{"formula": "BaLa2Nb2O9", "sg": "I4/mmm", "case": "+1% uniaxial strain parallel to [100]", "xc": "r2SCAN meta-GGA", "atomic volume [A^3/atom]": 14.2}
{"formula": "Ir3PtAl4", "sg": "P2/m", "xc": "M06-SX", "calculated band gap [eV]": 0.00}
{"formula": "GeS2 (germanium disulfide)", "sg": "P4_2/nmc", "case": "at p = 2 GPa", "xc": "r²SCAN+D3(BJ)", "hole eff. mass (directional harmonic avg.) [m₀]": 1.158}
{"formula": "HfPt2Se5Te", "sg": "P3m1", "case": "under biaxial strain of -0.75% in the (0001) plane", "xc": "HSE06 hybrid DFT", "remark": "doubtful: the average over energy may be far from the value at the Fermi level itself, and can even change the other way", "average DOS within approximately ±0.2 eV of the Fermi level [states/eV per atom]": 0.066}
{"formula": "Fe3NiSi4", "sg": "R3", "xc": "SevenNet-0 (machine-learned potential)", "atomic volume [A^3/atom]": 11.1}
{"formula": "HfPdAgAl", "sg": "P-43m", "xc": "HSE06 hybrid DFT", "average DOS within approximately ±0.4 eV of the Fermi level [states/eV per atom]": 0.314}
{"formula": "Cr4ZrSe8", "sg": "P-3m1", "case": "+2.25% biaxial strain in the (0001) plane", "xc": "HSE06 hybrid DFT", "calculated band gap [eV]": 0.00}
{"formula": "In4SnSb2Se", "sg": "I-42m", "xc": "MACE-MPA-0 (machine-learned potential)", "K_0 [GPa]": 40}
{"formula": "Zr2MnIn", "sg": "P4/mmm", "xc": "SCAN", "calculated band gap [eV]": 0.00}
{"formula": "Co3Pt3Cu", "sg": "Cm", "xc": "r2SCAN meta-GGA", "magnetic moment per atom [μB/atom]": 0.97}
{"formula": "InSeBr (indium selenide bromide)", "sg": "P2_1/m", "xc": "r²SCAN+D3(BJ)", "atomic volume [A^3/atom]": 28.4}
{"formula": "AgAlTiSe4", "sg": "I-4", "xc": "TASK", "median optical transition energy [eV]": 4.533}